{"formula": "CoSbF₅", "sg": "C2/c, no. 15", "xc": "r²SCAN+U shifted to the HSE06 gap", "refractive index at long wavelengths": 1.68, "electronic permittivity": 2.82, "refractive index at 589 nm": 1.71, "birefringence at long wavelengths": 0.098, "birefringence at 589 nm": 0.107, "Abbe number": 37}
{"formula": "Sr₂Pd₄AlGe₃", "sg": "P-4m2, no. 115", "xc": "r2SCAN", "resistivity times mean free path along worst axis [×10⁻¹⁶ Ω m²]": 26.5}